First-principles data

formula & space group & method & ρ(300 K) [μΩ-cm] & observed \\
\hline
PtRhScZn & No. 216 & r²SCAN & 14.1 & - \\
In2Sr & No. 194 & r²SCAN & 43.0 & - \\
C3K & No. 164 & PBEsol & 10.8 & - \\
C3Mo2Th2 & No. 12 & r²SCAN & 42.8 & - \\
Pd5Sr & No. 191 & r²SCAN & 20.6 & - \\
Zr2CN & P4/mmm & r²SCAN & 14.3 & - \\
B1 SbSc & - & PBEsol & 15.2 & - \\
LaPbPt & No. 189 & r²SCAN & 73.6 & - \\
OSn3Zr5 & No. 193 & r²SCAN & 77.1 & - \\
HfBeB & P63/mmc & PBEsol & 11.9 & - \\
GaInNi3S2 & No. 166 & r²SCAN & 25.2 & - \\
Y3NiGa5 & P-62m & r²SCAN & 37.8 & - \\
CsTi2Bi2N & P4/mmm & PBEsol & 147.8 & - \\
MgNiAl2 & Cmcm & r²SCAN & 8.3 & - \\
AlLi4Mg2Si & No. 115 & PBEsol & 13.2 & - \\
Pt2SrZn2 & No. 139 & r²SCAN & 12.2 & - \\
YbZn5 & No. 191 & r²SCAN & 11.6 & - \\
H3Sc2 & No. 224 & PBEsol & 37.4 & - \\
PPd5Y & No. 123 & PBEsol & 24.1 & - \\
ZrNiSi3 & Cmmm & r²SCAN & 35.5 & - \\
B4HoSc & No. 191 & r²SCAN & 11.9 & - \\
Cu4KS3 & No. 123 & PBEsol & 65.7 & resistivity 250 μΩ cm (298 K) \\
Li2BeSi & P63/mmc & r²SCAN & 26.2 & - \\
Al2LuSi2 & No. 164 & PBEsol & 12.0 & - \\